First-principles data

With HSE, we obtain for CaLa2Ag2Al7 (space group R3m) (remark: doubtful: it includes the strain energy of another functional's geometry) a mixing energy relative to Ca3Ag2Al7 and La3Ag2Al7 in the R-3m structure of 3.618 meV atom⁻¹.